Formula & Space group & Case & Method & Result \\
\hline
InGeSe & R-3m, #166 & - & r2SCAN's bands fitted to HSE06's (with spin-orbit coupling) & electronic band gap used (HSE06 hybrid functional, spin-orbit effects included) 0.71 eV \\
Sc3Fe2Si3 & Cmcm, #63 & - & r2SCAN & cell volume per atom 16.0 A^3/atom \\
FeZrF6 & R-3 & - & r2SCAN & ΔEf -3.39 eV per atom \\
Sc2BiSe (10-12) surface & P-6m2, #187 & - & r2SCAN+rVV10 & surface energy 0.99 J/m2 \\
CuHgMn2O6 & C2/m, #12 & - & Boltzmann equation in r2SCAN+U & relative contribution of phonon coherences to the lattice thermal conductivity at 300 K (BTE, r2SCAN+U) 0.74 %; mean phonon Γ/ω at 300 K (r2SCAN+U BTE) 0.97 % \\
Sr4Ta6O19 & I23, #197 & - & r2SCAN+rVV10 & theoretical density 6.97 g/cc; E_compound − E_competing phases 89 meV per atom; cohesive energy 7.09 eV per atom \\
Zn4B6O13 & I-43m, #217 & temperature: 300 & Boltzmann equation in the hybrid HSE06 & average phonon linewidth-to-frequency ratio at 300 K from the Boltzmann transport equation with HSE06 0.80 % \\
BeZnSn2As4 & I-42m, #121 & - & r2SCAN+rVV10 & total magnetic moment per atom 0.00 Bohr magnetons per atom \\